Computed values

Calculations on the Si site occupied by La in a stack of amorphous SiO₂ between two W(110) contacts with an extra 1.8 O per nm² (3.0 Å from the electrode's outermost atomic layer at interface 1, bonded to 4 O, 8.8×10¹³ cm⁻²) with DFT-r2SCAN (remark: one site in one model; the defect moves or rebonds away from this site; includes another atom's leaving its site; only its sign was checked against measurements) yield an electron barrier shift (positive for an increase in effective work function) of -0.24 eV.

Calculations on an In atom (bonded to 5 O; 3.05 Å from the defect) at an O vacancy (charge 0; the missing O was bonded to 2 In and 1 Ga; nearest metals In at 1.7 Å, In at 1.8 Å, Ga at 2.4 Å, In at 3.0 Å and Ga at 3.4 Å) in amorphous 3:2:1 indium-gallium-zinc oxide with HSE06 on r2SCAN geometries (remark: such values missed their lab check, which had only other elements; a learned potential made the glass) yield a nuclear quadrupole interaction constant C_Q(¹¹⁵In) of 244 MHz.